{"compound": "Sr2DyNbO6", "space_group": "P21/c", "system": "Nb vacancy", "method": "r²SCAN with HSE06 band edges", "no. of unpaired electrons for defect charge +3": 2, "no. of unpaired electrons for defect charge +2": 1, "no. of unpaired electrons for defect charge +1": 2, "no. of unpaired electrons for defect charge 0": 1}
{"compound": "monoclinic La₂ScAlO₆ (lanthanum scandium aluminum oxide)", "space_group": "P2₁/c", "system": "antisite Sc on the La sublattice", "method": "r²SCAN with HSE06 band edges", "no. of unpaired electrons for defect charge -2": 2}
{"compound": "ZnO (zinc oxide)", "system": "Re dopant on a Zn site", "method": "r²SCAN with HSE06 band edges", "no. of unpaired electrons for defect charge +4": 1}
{"compound": "monoclinic ordered Mg₀.₈Zn₀.₂O", "space_group": "C2/m", "system": "interstitial H", "method": "r²SCAN with HSE06 band edges", "no. of unpaired electrons for defect charge +1": 0.00, "no. of unpaired electrons for defect charge 0": 1, "no. of unpaired electrons for defect charge -1": 0.00}
{"compound": "YScO3", "space_group": "Pnma", "system": "interstitial O", "method": "r²SCAN with HSE06 band edges", "no. of unpaired electrons for defect charge +2": 2}
{"compound": "orthorhombic SrTiO₃ (strontium titanium oxide)", "space_group": "Imma", "system": "Al dopant on a Ti site", "method": "r²SCAN with HSE06 band edges", "remark": "By its imaginary polar vibration the perfect crystal would distort at 0 K, and these numbers are for the undistorted form", "no. of unpaired electrons for defect charge 0": 1, "no. of unpaired electrons for defect charge -1": 0.00}
{"compound": "Hf(HPO4)2·H2O", "space_group": "P21/c", "system": "H vacancy, site 4e at 0.33 0.77 0.33", "method": "r²SCAN+rVV10 with HSE06 band edges", "no. of unpaired electrons for defect charge +2": 1, "no. of unpaired electrons for defect charge +1": 0.00}
{"compound": "orthorhombic MoZnTeO₆", "space_group": "P2₁2₁2", "system": "missing Mo atom", "method": "r²SCAN+rVV10 with HSE06 band edges", "no. of unpaired electrons for defect charge +2": 2, "no. of unpaired electrons for defect charge +1": 1, "no. of unpaired electrons for defect charge 0": 0.00, "no. of unpaired electrons for defect charge -2": 2, "no. of unpaired electrons for defect charge -6": 0.00}
{"compound": "triclinic ScPSe₃S", "space_group": "P1̄", "system": "missing S atom", "method": "r²SCAN+rVV10 with HSE06 band edges", "remark": "further charges may be stable", "no. of unpaired electrons for defect charge +2": 0.00, "no. of unpaired electrons for defect charge +1": 1, "no. of unpaired electrons for defect charge 0": 0.00}
{"compound": "monoclinic Al₂Ge₂O₇", "space_group": "C2/c", "system": "O interstitial", "method": "r²SCAN with HSE06 band edges", "no. of unpaired electrons for defect charge +2": 2}
{"compound": "zuktamrurite (FeP₂)", "system": "N dopant on a P site", "method": "r²SCAN with HSE06 band edges", "no. of unpaired electrons for defect charge +2": 2}
{"compound": "rhombohedral MgCN₂", "space_group": "R3̄m", "system": "Ce dopant on a Mg site", "method": "r²SCAN with HSE06 band edges", "no. of unpaired electrons for defect charge 0": 2}
{"compound": "monoclinic ZrO₂", "system": "missing Zr atom", "method": "r²SCAN with HSE06 band edges", "no. of unpaired electrons for defect charge +4": 2}
{"compound": "CdI2-type SnSe₂", "system": "N dopant on a Se site", "method": "r²SCAN+rVV10 with HSE06 band edges", "no. of unpaired electrons for defect charge +1": 0.00, "no. of unpaired electrons for defect charge 0": 1, "no. of unpaired electrons for defect charge -1": 0.00}
{"compound": "monoclinic SrZn₂As₂O₈", "space_group": "P2₁/c", "system": "missing As atom, on the 4e position, fractional coordinates 0.45, 0.7, 0.06", "method": "r²SCAN with HSE06 band edges", "no. of unpaired electrons for defect charge +3": 2}